Computed values

At the r²SCAN+U+rVV10 level, Co2O3 (R-3c) shows a density of 6.54 g/cm^3 and a signed distance to the hull of all other phases (positive above) of 32 meV/atom. Measurements on Co2O3 (hexagonal) find a density of 5.18 g/cm³.
At the r²SCAN+rVV10 level, Mn$_4$Sb$_2$Se (P4$_2$/nmc, tetragonal) shows a site magnetic moment (max.) of 4.23 μ_B, a net magnetization of 0.00 T and an energy gain of the FM state over the most stable alternative spin configuration of -255 meV per magnetic atom.